Simulation summary

compound  space group  functional  elastic constant (C44) [GPa]  elastic constant (C55) [GPa]  elastic constant (C66) [GPa]
BaBi5  Immm  r2SCAN+rVV10  5.9  26.0  3.3